Within SevenNet-0 (machine-learned potential), TaMnIrAl (F-43m) is found to have a formation energy from the elements of -0.64 eV/atom.